First-principles data

[r²SCAN+rVV10] orthorhombic (Pca2_1) Hf0.5Zr0.5O2(111) ferroelectric capacitor with Ru(0001) electrodes at zero bias, single-domain ordered-alloy slab with 6 cation planes, hexagonal close-packed ruthenium strained to match it, abrupt contacts, P = 0 for cubic fluorite, hydrogen excess of 1/2 per outermost cation at the top contact, P directed toward it (remark: not checked against measurements; includes any change in the interface's reconstruction): energy change from the stoichiometric interface (relative to H2 at 0 K, uncorrected) = -0.61 eV per H added